First-principles data

Crystal; Symmetry; Case; Method; Result
CsAsO3; Pbcm; -; DD-r2SCANH with spin-orbit coupling; calculated band gap 7.20 eV
Lu2SeS2; No. 60; -; HSE06; "calculated direct band gap 2.80 eV; bandgap calculated with spin–orbit coupling (SOC) 2.60 eV"
Sc2CuRbO4; No. 187; -; HSE06; volume per atom 13.7 Å3/atom
C14 WBe2; P63/mmc; -; PBEsol; volume per atom 10.3 Å3/atom
MgMo3; P4/nmm; (001) surface; r²SCAN; specific surface energy 0.61 J m⁻²
MoTa2N5(001); No. 63; -; r2SCAN+rVV10; workfunction 4.42 eV
Zn24S23; Cm; (31-2) surface; r²SCAN; specific surface energy 0.63 J m⁻²
Ru8H; P-1; (001) surface; RPBE; energy of hydrogen adsorption with the revised Perdew–Burke–Ernzerhof (RPBE) functional -0.22 eV